Computed values

r2SCAN+rVV10 gives a surface O atom (bonded to H and Zr, and to Zr of the adsorbate; 0.2 Å above the adsorbate-free surface's top heavy atom) beside intact adsorbed Zr(NMe2)4 on hydroxylated (1̄11) surface of monoclinic ZrO₂ with 4.5 bridging OH groups per nm² (coverage 0.75 × 10¹⁴ cm⁻²) (remark: a bond of the surface opens) a length of the O–H bond of 0.96 angstrom, a length of the O–Zr bond of 2.17 angstrom and an O–Zr bond length to the adsorbate of 2.19 angstrom.